Q: What does r2SCAN meta-GGA give for tetragonal YZrMn4Ge4 [P4/mmm, tetragonal]?
A: The worst-axis ρ_0λ is 41.2 ×10⁻¹⁶ Ω m².

Q: What does r2SCAN meta-GGA give for tetragonal BaAuInAl2 [I4mm, tetragonal]?
A: The worst-axis ρ_0λ is 23.1 ×10⁻¹⁶ Ω m².

Q: What does r2SCAN meta-GGA give for hexagonal V2AlB6 [P6/mmm, hexagonal]?
A: The worst-axis ρ_0λ is 18.1 ×10⁻¹⁶ Ω m².

Q: What does r2SCAN meta-GGA give for monoclinic Pd4Au3Sb2 [C2/m, monoclinic]?
A: The worst-axis ρ_0λ is 27.5 ×10⁻¹⁶ Ω m².

Q: What does r2SCAN meta-GGA give for Mg2PdSn2 [C2/m]?
A: The worst-axis ρ_0λ is 30.9 ×10⁻¹⁶ Ω m².

Task: estimate the r2SCAN meta-GGA result for orthorhombic Y6Ag5Au [Cmmm, orthorhombic].
Answer: worst-axis ρ_0λ 15.8 ×10⁻¹⁶ Ω m²

Q: What does r2SCAN+rVV10 give for monoclinic Y6Te3SeS2 [C2/m, monoclinic]?
A: The worst-axis ρ_0λ is 134 ×10⁻¹⁶ Ω m².

Task: estimate the r2SCAN meta-GGA result for orthorhombic CrCoNiRh [Pmmm, orthorhombic].
Answer: worst-axis ρ_0λ 10.2 ×10⁻¹⁶ Ω m² and transport spin polarization P_t 60 %

Task: estimate the r2SCAN meta-GGA result for tetragonal BiMnPtO6 [P42nm, tetragonal].
Answer: worst-axis ρ_0λ 165 ×10⁻¹⁶ Ω m²

Task: estimate the r2SCAN+rVV10 result for monoclinic Na2CuSb2 [C2/m, monoclinic].
Answer: worst-axis ρ_0λ 52.8 ×10⁻¹⁶ Ω m²

Q: What does r2SCAN meta-GGA give for CrFeCoGe [Imm2]?
A: The worst-axis ρ_0λ is 31.0 ×10⁻¹⁶ Ω m².

Task: estimate the r2SCAN meta-GGA result for orthorhombic FeRh4Pt5 [Pmmm, orthorhombic].
Answer: worst-axis ρ_0λ 13.7 ×10⁻¹⁶ Ω m² and transport spin polarization P_t -1 %

Task: estimate the r2SCAN meta-GGA result for monoclinic Y4AuTeS2 [P2/m, monoclinic].
Answer: worst-axis ρ_0λ 36.2 ×10⁻¹⁶ Ω m²

Task: estimate the r2SCAN meta-GGA result for orthorhombic ScMg5 [Cmmm, orthorhombic].
Answer: worst-axis ρ_0λ 15.4 ×10⁻¹⁶ Ω m²

Task: estimate the r2SCAN meta-GGA result for Y2Ni4PdGa3 [P-4m2].
Answer: worst-axis ρ_0λ 24.4 ×10⁻¹⁶ Ω m²

Q: What does r2SCAN meta-GGA give for hexagonal Mg4RhPtGe2 [P-6m2, hexagonal]?
A: The worst-axis ρ_0λ is 406 ×10⁻¹⁶ Ω m².